Calculated properties

- gas-phase dissociation NiF(dmap)⁻ → Ni(dmap) + F⁻, dmap: 1-dimethylamino-2-propoxo: ωB97M-V//ωB97X-D3(BJ) (remark: not checked against measurements) energy of dissociation at 0 K 2.75 eV
- gas-phase dissociation HfF(NMe2)⁻ → Hf(NMe2) + F⁻: ωB97M-V//ωB97X-D3(BJ) (remark: not checked against measurements) energy of dissociation at 0 K 3.80 eV